First-principles data

Task: estimate the WC result for Pb3PSb (P2) (Pmm2 order).
Answer: DOS near E_F (about ±0.4 eV) 0.371 states/eV per atom